First-principles data

formula  space group  system  method  result
In3Au2IrZr2Hf  Amm2  193Ir Mössbauer parameters  r2SCAN meta-GGA  ΔEQ(Ir) -0.33 mm/s; EFG Vzz (Ir) -2.05 ×10²¹ V/m²; iridium electric field gradient (EFG) asymmetry parameter 0.51
RhAuBr4  C2/c  197Au Mössbauer parameters  r²SCAN+rVV10  ΔEQ(Au) -3.88 mm/s; EFG Vzz (Au) -36.6 ×10²¹ V/m²; gold electric field gradient (EFG) asymmetry parameter 0.04